{"formula": "porous organosilica glass (SiCOH) with Me/Si = 2/3 (simulation cell: Si27C18O45H54)", "case": "one CO2 molecule", "xc": "PBE0-D3(BJ) on r²SCAN+rVV10 geometries", "remark": "not checked against measurements; the glass is a bond-switching model", "dissolution energy at the most favourable site (referenced to the free gas, negative for binding, 5-cell median) [eV]": -0.35}
{"formula": "hydrogenated amorphous silicon carbonitride (SiCN:H) with 39% H (modelled as Si36N22C28H54)", "case": "one NH3 molecule", "xc": "PBE0-D3(BJ) on r²SCAN+rVV10 geometries", "remark": "not checked against measurements; the glass is a bond-switching model", "dissolution energy at the most favourable site (referenced to the free gas, negative for binding, 5-cell median) [eV]": -0.60}
{"formula": "Si4O5N2 with an amorphous structure", "case": "one HCl molecule", "xc": "rev-vdW-DF2 on r²SCAN+rVV10 geometries", "remark": "not checked against measurements; a learned potential made the glass; for the intact gas, which may also react with the glass", "dissolution energy at the most favourable site (referenced to the free gas, negative for binding, 5-cell median) [eV]": -0.21}
{"formula": "methyl-terminated OSG (SiCOH) with Me/Si = 1.0 (Si22C22O33H66 cell)", "case": "one CO2 molecule", "xc": "PBE0-D3(BJ) on r²SCAN+rVV10 geometries", "remark": "not checked against measurements; the glass is a bond-switching model", "dissolution energy at the most favourable site (referenced to the free gas, negative for binding, 5-cell median) [eV]": -0.31}